Calculated properties

| Compound | System | Functional | Remark | Quadrupole coupling C_Q of ¹⁷O [MHz] |
|---|---|---|---|---|
| a-InGaZnO$_{4}$ (cooling rate 270 K/ps) | O atom (bonded to 2 Ga and 1 Zn; 3.14 Å from the defect) at an O vacancy holding one H (charge +1; as H on metal; the missing O was bonded to 2 In and 2 Zn; nearest metals Zn at 2.0 Å, Zn at 2.0 Å, In at 2.1 Å, Zn at 3.2 Å and Ga at 3.3 Å) | LAK on r²SCAN geometries | such values missed their lab check; a learned potential made the glass; includes a lasting rearrangement of the glass | 5.06 |